First-principles data

pristine Ru(0001), full inhibitor layer of diethyl sulfide (bound by Et2S → C2H5S* + C2H5*), A = 1.57 nm², θ = 2.5 molecules nm⁻² by RPBE//r2SCAN+rVV10 (remark: r2SCAN+rVV10 missed its lab check on layers' densities and losses; this form may be reached only by further steps) -> average reaction energy per molecule -0.94 eV, reaction energy of re-inserting the least stable molecule into the layer -0.53 eV